First-principles data

compound	space group	theory	mean density of states in a window of roughly ±0.4 eV centred on EF [states/eV per atom]
Ag6PO5Br	#216	SG4	0.443